1. Sr4In2Au6Sn7Ge [No. 121]: HSE06 (remark: doubtful: the cell and its end members may not have kept one structure) ΔH_mix relative to Sr2InAu3Sn4 (P-4m2) and Sr2InAu3Ge4 (P-4m2) 10.16 meV per atom